We ran ωB97X-D3(BJ) on the transition state for the gas-phase ligand-exchange reaction WH(O)₂Cl + AlH₃ → WH₂(O)₂ + AlH₂Cl (singlet path, step 1 of 2) and found that its length of the W–Cl bond that is cleaved in the reaction is 2.30 angstrom, its Mayer bond order of the W–Cl bond broken in the reaction is 1.05, its length of the Al–H bond that is cleaved in the reaction is 2.34 angstrom, its Mayer bond order of the Al–H bond broken in the reaction is 0.13, its separation of the tungsten and hydrogen atoms between which the reaction forms a bond is 1.78 angstrom and its Mayer bond order of the new W–H bond made by the reaction is 0.81.
We ran ωB97X-D3(BJ) on the exit-channel complex of the gas-phase WCl₆ + GeH₃ → WCl₅ + GeH₃Cl abstraction (doublet) and found that its length of the W–Cl bond that is cleaved in the reaction is 2.65 angstrom, its Mayer bond order of the W–Cl bond broken in the reaction is 0.38, its separation of the germanium and chlorine atoms between which the reaction forms a bond is 2.21 angstrom and its Mayer bond order of the new Ge–Cl bond made by the reaction is 0.81.